First-principles data

[HSE] (100)-oriented orthorhombic BeHgS2 surface [No. 33], 9.6 Å slab: electron affinity = 3.84 eV
[r²SCAN] tetragonal RuRhGa2 [No. 123]: lattice constant a = 4.227 Å, lattice constant c = 3.011 Å